Simulation summary

| Crystal | Case | Theory | Remark | Isotropic hyperfine interaction with the ²⁹Si nucleus [MHz] | Axial spin-dipolar term b of the ²⁹Si A-tensor (A∥ = a_iso + 2b) [MHz] |
|---|---|---|---|---|---|
| 4H-carborundum | Mg_Si–P_C center, 4H polytype, charge 0, spin 1/2, on the quasi-cubic site of C and the quasi-cubic site of Si, about Cs symmetry, nucleus: Si with 4 C at 1.85 to 1.89 Å, 1.85 Å from the atom with the most spin, mean of 2 alike | r²SCAN on HSE06 geometries | the isotropic part lacks core polarization | 26.6 | -0.43 |